DFT results

## LaYRe₂CSi₂ in Cm
PET-OMat-S (machine-learned potential) results
compression modulus: 119 GPa

## Li₂MgCl₂Br₂ in Cmmm
PBEsol results
remark: doubtful
m_h* (harmonic average over directions): 0.842 m0

## VCu in Pm-3m
LDA results
formation energy from the elements: 0.3 eV/atom

## A15 V₃Au in Pm-3n, +2% [110] uniaxial strain, lateral dimensions fixed
r2SCAN results
average nearest-neighbor distance: 2.502 Å
shortest V–neighbor distance in the first coordination shell: 2.422 Å
longest center-to-vertex distance in the V coordination polyhedron: 3.024 Å